| Formula | Symmetry | Method | Remark | Mixing enthalpy with respect to I4/m Cd5SSe4 and I4/m Cd5STe4 [meV/atom] |
|---|---|---|---|---|
| Cd5SSe3Te | Cm, No. 8 | PBEsol | doubtful: the cell and its end members may not have kept one structure | 11.05 |
| Cd5SSe2Te2 | C2/m, No. 12 | r2SCAN | doubtful: the cell and its end members may not have kept one structure | 15.10 |